[r2SCAN meta-GGA] NaMn(CN)3 [R-3]: maximum on-site magnetic moment = 4.13 Bohr magnetons, saturation magnetisation μ_0M_s = 0.20 T, lowest energy among non-FM spin configurations, referenced to FM = 17 meV per magnetic atom
[r2SCAN+rVV10] LuTeBr [Pmmn]: ΔHf = -1.8 eV atom⁻¹
[PBE0] monoclinic WSrBa2O6 [No. 12]: calculated direct band gap = 5.26 eV, theoretical density = 6.76 g/cm^3, energy relative to competing phases = -40 meV/atom
[r2SCAN meta-GGA] orthorhombic VSbO4 [No. 65]: net magnetic moment μ = 0.0 Bohr magnetons per atom
[PBEsol+DMFT at 600 K with a fixed double counting, paramagnetic] VCoNi5 [Cm], double counting: fixed, kelvin: 600: band gap of the paramagnetic state from DMFT = 0.0 eV, correlation-induced mass enhancement calculated with DMFT = 1.8, γ_DMFT per f.u. = 34.0 mJ/(mol K²), largest persistent on-site moment along one axis in the paramagnetic DMFT solution = 0.8 Bohr magnetons, maximum instantaneous local moment along a single axis (DMFT) = 1.90 Bohr magnetons
[r2SCAN meta-GGA] cubic Rh6Ti2B [No. 225]: theoretical density = 10.00 g/cm^3, energy relative to competing phases = -62 meV/atom, crystal binding energy relative to isolated atoms = 6.09 eV atom⁻¹, density of states at the Fermi energy = 0.56 per eV per atom
[r2SCAN+U] Cs3Co2O5 [P1]: theoretical density = 4.97 g/cm^3, energy relative to competing phases = 42 meV/atom
[DFT (PBE)] Mn2TeO6 [P-31c]: theoretical density = 5.74 g/cm^3, crystal binding energy relative to isolated atoms = 4.48 eV atom⁻¹ [lab value: Mn2TeO6 (trirutile, P42/mnm): density 5.69 g/cm³ (powder, 293 K, pycnometry)]
[r2SCAN meta-GGA] monoclinic YAsP4 [No. 11]: ΔHf = -0.6 eV atom⁻¹
[r2SCAN meta-GGA] GdMo2BeB5 [P63/mmc]: ΔHf = -0.5 eV atom⁻¹
[r2SCAN meta-GGA] BaSrMn2P4 [Amm2]: theoretical density = 4.19 g/cm^3, energy relative to competing phases = 21 meV/atom, crystal binding energy relative to isolated atoms = 3.97 eV atom⁻¹, density of states at the Fermi energy = 0.11 per eV per atom
[r2SCAN+U] tetragonal CrFeTlF6 [No. 119]: volume per atom = 15 Å³/atom
[DFT (PBEsol)] tetragonal Cu2FeTi2 [No. 139] (remark: the magnetic order is undecided): maximum on-site magnetic moment = 0.74 Bohr magnetons, saturation magnetisation μ_0M_s = 0.05 T, absolute spin polarisation at the Fermi level = 14 %, lowest energy among non-FM spin configurations, referenced to FM = 1 meV per magnetic atom
[r2SCAN meta-GGA] orthorhombic ReZrSr2O6 [No. 26]: theoretical density = 6.92 g/cm^3, crystal binding energy relative to isolated atoms = 6.33 eV atom⁻¹
[r2SCAN meta-GGA] rhombohedral Al3La2I12Cl3 [No. 146]: net magnetic moment μ = 0.0 Bohr magnetons per atom
[r2SCAN+D4] triclinic N2S3O [No. 1]: energy relative to competing phases = 407 meV/atom
[r2SCAN meta-GGA] rhombohedral Al4Hf2C5 [No. 166]: theoretical density = 6.71 g/cm^3, energy relative to competing phases = 19 meV/atom, crystal binding energy relative to isolated atoms = 6.45 eV atom⁻¹, density of states at the Fermi energy = 0.16 per eV per atom
[r2SCAN+U] Cs3CoO3(O2) [C2/m]: ΔHf = -1.2 eV atom⁻¹
[r2SCAN meta-GGA] LiEuF3 [Pm-3m]: maximum on-site magnetic moment = 6.86 Bohr magnetons, saturation magnetisation μ_0M_s = 1.46 T, lowest energy among non-FM spin configurations, referenced to FM = 4 meV per magnetic atom
[r2SCAN meta-GGA] tetragonal RuBaKH7 [No. 113]: net magnetic moment μ = 0.0 Bohr magnetons per atom
[r2SCAN0] tetragonal YLiF4 [No. 88]: net magnetic moment μ = 0.0 Bohr magnetons per atom
[HSE06 hybrid DFT] monoclinic NbRuAg2O6 [No. 5]: calculated E_gap = 2.2 eV
[PBE linear response, mean field] tetragonal AlFe2B2 [No. 127], transition: Curie: TC^MFA (linear response) = 827 K
[r2SCAN+rVV10] tetragonal ThSiAs [No. 129]: net magnetic moment μ = 0.0 Bohr magnetons per atom